First-principles data

compound  space group  method  surface energy σ [J/m²]
Hf2Sb (112) surface  #139  r2SCAN meta-GGA  1.39
AcNbO4 (110) surface  #14  r2SCAN+rVV10  0.74